DFT results

According to r²SCAN+rVV10, the Mössbauer hyperfine parameters of 121Sb in BaAu$_{2}$BiSb [P2$_{1}$/m, no. 11] has a Sb isomer shift relative to InSb of -1.75 mm/s, a nuclear quadrupole coupling constant of antimony of 9.60 mm/s, a Sb-site V$_{zz}$ of -21.9 ×10²¹ V/m² and a (V$_{xx}$ − V$_{yy}$)/V$_{zz}$ at the Sb site of 0.37.
According to r²SCAN+rVV10, Bi$_{3}$AsSe$_{3}$ [P2$_{1}$/m, no. 11] has an electron effective mass m$_{e}$* along the b direction of 0.15 m_e, an electron effective mass perpendicular to the bc plane of 0.19 m_e and an electron effective mass along the c axis of 1.4 m_e.